Computed values

[r²SCAN + SOC] triclinic C15H13NO7S (P-1): spin-orbit-induced spin splitting in the valence band = 0.00 meV, linear spin-splitting coefficient for holes = 0.00 eV Å, conduction-band spin splitting = 0.00 meV, coefficient α of the linear-in-k spin splitting in the conduction band = 0.00 eV Å
[r²SCAN + SOC] orthorhombic NaYSiO4 (Pnma): spin-orbit-induced spin splitting in the valence band = 0.00 meV, linear spin-splitting coefficient for holes = 0.00 eV Å, conduction-band spin splitting = 0.00 meV, coefficient α of the linear-in-k spin splitting in the conduction band = 0.00 eV Å
[r²SCAN + SOC] triclinic C22H28N4O6 (P-1): spin-orbit-induced spin splitting in the valence band = 0.00 meV, linear spin-splitting coefficient for holes = 0.00 eV Å, conduction-band spin splitting = 0.00 meV, coefficient α of the linear-in-k spin splitting in the conduction band = 0.00 eV Å
[r²SCAN + SOC] orthorhombic CaY2S4 (Cmcm): spin-orbit-induced spin splitting in the valence band = 0.00 meV, linear spin-splitting coefficient for holes = 0.00 eV Å, conduction-band spin splitting = 0.00 meV, coefficient α of the linear-in-k spin splitting in the conduction band = 0.00 eV Å
[r²SCAN + SOC] tetragonal PtGaTaO6 (P4_2nm): spin-orbit-induced spin splitting in the valence band = 68 meV, conduction-band spin splitting = 0.00 meV, coefficient α of the linear-in-k spin splitting in the conduction band = 0.08 eV Å
[r²SCAN + SOC] C4H5O2N3 (P21): spin-orbit-induced spin splitting in the valence band = 0.00 meV, conduction-band spin splitting = 0.00 meV
[r²SCAN + SOC] Rb5IO6 (C2/m): spin-orbit-induced spin splitting in the valence band = 0.00 meV, linear spin-splitting coefficient for holes = 0.00 eV Å, conduction-band spin splitting = 0.00 meV, coefficient α of the linear-in-k spin splitting in the conduction band = 0.00 eV Å
[r²SCAN + SOC] Sr2La3PaN6 (C2/m): spin-orbit-induced spin splitting in the valence band = 0.00 meV, linear spin-splitting coefficient for holes = 0.00 eV Å, conduction-band spin splitting = 0.00 meV, coefficient α of the linear-in-k spin splitting in the conduction band = 0.00 eV Å
[r²SCAN + SOC] orthorhombic Al3Te3I (Pnma): spin-orbit-induced spin splitting in the valence band = 0.00 meV, linear spin-splitting coefficient for holes = 0.00 eV Å, conduction-band spin splitting = 0.00 meV, coefficient α of the linear-in-k spin splitting in the conduction band = 0.00 eV Å
[r²SCAN + SOC] orthorhombic RbAg2AsS4 (I222): spin-orbit-induced spin splitting in the valence band = 0.00 meV, conduction-band spin splitting = 0.00 meV
[r²SCAN + SOC] triclinic C16H13BrN2O2 (P-1): spin-orbit-induced spin splitting in the valence band = 0.00 meV, linear spin-splitting coefficient for holes = 0.00 eV Å, conduction-band spin splitting = 0.00 meV, coefficient α of the linear-in-k spin splitting in the conduction band = 0.00 eV Å
[r²SCAN + SOC] monoclinic NaBaBO3 (C2/m): spin-orbit-induced spin splitting in the valence band = 0.00 meV, linear spin-splitting coefficient for holes = 0.00 eV Å, conduction-band spin splitting = 0.00 meV, coefficient α of the linear-in-k spin splitting in the conduction band = 0.00 eV Å
[r²SCAN + SOC] orthorhombic AuAlTe2 (Pccm): spin-orbit-induced spin splitting in the valence band = 0.00 meV, linear spin-splitting coefficient for holes = 0.00 eV Å, conduction-band spin splitting = 0.00 meV, coefficient α of the linear-in-k spin splitting in the conduction band = 0.00 eV Å
[r²SCAN + SOC] tetragonal Cs2KMg2H7 (I4/mmm): spin-orbit-induced spin splitting in the valence band = 0.00 meV, linear spin-splitting coefficient for holes = 0.00 eV Å, conduction-band spin splitting = 0.00 meV, coefficient α of the linear-in-k spin splitting in the conduction band = 0.00 eV Å
[r²SCAN + SOC] triclinic ordered Mg0.5Cd0.5S (P1): spin-orbit-induced spin splitting in the valence band = 15 meV, linear spin-splitting coefficient for holes = 0.15 eV Å, conduction-band spin splitting = 0.00 meV
[r²SCAN + SOC] triclinic Bi4O5F2 (P-1): spin-orbit-induced spin splitting in the valence band = 0.00 meV, linear spin-splitting coefficient for holes = 0.00 eV Å, conduction-band spin splitting = 0.00 meV, coefficient α of the linear-in-k spin splitting in the conduction band = 0.00 eV Å
[r²SCAN + SOC] Rb3Li2TiF9 (P-3m1): spin-orbit-induced spin splitting in the valence band = 0.00 meV, linear spin-splitting coefficient for holes = 0.00 eV Å, conduction-band spin splitting = 0.00 meV, coefficient α of the linear-in-k spin splitting in the conduction band = 0.00 eV Å
[r²SCAN + SOC] orthorhombic Cs2Hg3Se4 (Ibam): spin-orbit-induced spin splitting in the valence band = 0.00 meV, linear spin-splitting coefficient for holes = 0.00 eV Å, conduction-band spin splitting = 0.00 meV, coefficient α of the linear-in-k spin splitting in the conduction band = 0.00 eV Å
[r²SCAN + SOC] orthorhombic GaSBr (Pmn2_1): spin-orbit-induced spin splitting in the valence band = 0.00 meV, linear spin-splitting coefficient for holes = 0.09 eV Å, conduction-band spin splitting = 0.00 meV, coefficient α of the linear-in-k spin splitting in the conduction band = 0.09 eV Å
[r²SCAN + SOC] RbVS3 (Cmc21): spin-orbit-induced spin splitting in the valence band = 5 meV, linear spin-splitting coefficient for holes = 0.06 eV Å, conduction-band spin splitting = 0.00 meV
[r²SCAN + SOC] BaCaAg2As2 (P-3m1): spin-orbit-induced spin splitting in the valence band = 0.00 meV, linear spin-splitting coefficient for holes = 0.00 eV Å, conduction-band spin splitting = 0.00 meV, coefficient α of the linear-in-k spin splitting in the conduction band = 0.00 eV Å
[r²SCAN + SOC] monoclinic C10H22N2O4Zn (C2/c): spin-orbit-induced spin splitting in the valence band = 0.00 meV, linear spin-splitting coefficient for holes = 0.00 eV Å, conduction-band spin splitting = 0.00 meV, coefficient α of the linear-in-k spin splitting in the conduction band = 0.00 eV Å
[r²SCAN + SOC] TlInCr2O8·2H2O (C2/m): spin-orbit-induced spin splitting in the valence band = 0.00 meV, linear spin-splitting coefficient for holes = 0.00 eV Å, conduction-band spin splitting = 0.00 meV, coefficient α of the linear-in-k spin splitting in the conduction band = 0.00 eV Å
[r²SCAN + SOC] orthorhombic SrYAgS3 (Cmcm): spin-orbit-induced spin splitting in the valence band = 0.00 meV, linear spin-splitting coefficient for holes = 0.00 eV Å, conduction-band spin splitting = 0.00 meV, coefficient α of the linear-in-k spin splitting in the conduction band = 0.00 eV Å